Ag14Hg6TcSi7O28 (C2) / r2SCAN (remark: the magnetic order is undecided) / net magnetization: 0.1 μ_B/atom
Ca₂LaBi₂OSe₅ (P3m1, No. 156) / r2SCAN+rVV10 / net magnetization: 0.0 μ_B/atom
ThAl₄C₄ (thorium aluminum carbide) (I4/m, No. 87) / r2SCANh / net magnetization: 0.0 μ_B/atom
Ti2Ir3Zn (C2/m) / PBEsol / net magnetization: 0.0 μ_B/atom
AlCrO3 (R-3) / r2SCAN / net magnetization: 0.0 μ_B/atom
LaPd₄B (lanthanum palladium boride) (P6/mmm, No. 191) / r2SCAN / net magnetization: 0.0 μ_B/atom
HgScHf₂N₂ (mercury scandium hafnium nitride) (P6₃/mmc, No. 194) / r2SCAN / net magnetization: 0.0 μ_B/atom
RbSc₁₃Ti₆S₃₂ (rubidium scandium titanium sulfide) (P2/m, No. 10) / PBEsol / net magnetization: 0.0 μ_B/atom
Ca₃N₂₆ (calcium nitride) (P1̄, No. 2) / r2SCAN / net magnetization: 0.0 μ_B/atom
Cr₃O₅ (chromium oxide) (Cmcm, No. 63) / r2SCAN+rVV10 / net magnetization: 1.0 μ_B/atom
AgVO3 (R3m) / r2SCAN+U / net magnetization: 0.0 μ_B/atom
Co₃PtO (cobalt platinum oxide) (R3̄m, No. 166) / r2SCAN / net magnetization: 0.0 μ_B/atom
ordered Mg₀.₅Zn₀.₅S (P4̄m2, No. 115) / r2SCAN / net magnetization: 0.0 μ_B/atom
Hf₉Si₈N₁₆ (P6₃/mcm, No. 193) / r2SCAN / net magnetization: 0.0 μ_B/atom
intermetallic Ag₂Cd₃Al (P6₃/mmc, No. 194) / r2SCAN+rVV10 / net magnetization: 0.0 μ_B/atom
LaInSbN (P3m1, No. 156) / HSE06 / net magnetization: 0.0 μ_B/atom